amorphous HfO2 with 6.7 OH per nm², reaction MoCl5 → MoCl4* + Cl* at a full inhibitor layer of acetylacetone (enol) (bound by Hacac + OH* → C5H7O2* + H2O; 3.3 per nm²), 1.19 nm² cell by rev-vdW-DF2//r²SCAN+rVV10 (remark: not checked against measurements; in the adsorbed product the ligand only bridges to the surface; one patch of a glass that a learned potential made) → E(adsorbed products) − E(separated reactants) 0.67 eV
(101) face of α-cristobalite (SiO2) bearing 4.9 silicon–hydrogen bonds per square nanometer, reaction Ru(PhEt)(Et-chd) → Ru(PhEt)* + Et-chd (with further changes of bonds; Ru(PhEt)(Et-chd) = (1-ethyl-1,4-cyclohexadiene)(ethylbenzene)ruthenium), 1.63 nm² periodic slab model by ωB97M-V//r²SCAN+rVV10 (remark: not checked against measurements; other bonds change too) → ΔE, separated reactants → separated products 0.86 eV